Q: What does r2SCAN+rVV10 give for the reaction N-AlMe(OiPr)* + N → N-AlMe(OCMe2)* + NH (hydrogen abstraction by a radical; following N-H* + AlMe2(OiPr) → N-AlMe(OiPr)* + CH4; the grafted Al is bonded to one N and one NH2 of the surface) on AlN(10-10), with one NH2 on each top Al and one H on each top N (0.93 nm² cell) (remark: charges from the smooth valence density)?
A: The Bader charge on the reacting C atom in the transition state is 0.54 e, the Bader charge on the reacting H atom in the transition state is 0.25 e and the Bader charge on the reacting N atom in the transition state is -0.32 e.